{"compound": "Re4OsC", "space_group": "R-3m", "method": "r2SCAN meta-GGA", "bulk modulus [GPa]": 399}
{"compound": "boron", "space_group": "C2", "system": "no spin", "method": "r2SCAN meta-GGA", "bulk modulus [GPa]": 205, "measured": "B (β, R-3m): bulk modulus = 170 GPa"}
{"compound": "Rb4SiCl3", "space_group": "I-43m", "method": "r2SCAN meta-GGA", "bulk modulus [GPa]": 14}
{"compound": "lead(II) oxide", "space_group": "Ibam", "method": "r²SCAN+rVV10", "bulk modulus [GPa]": 28, "measured": "PbO (phase not stated): bulk modulus = 23.1 GPa"}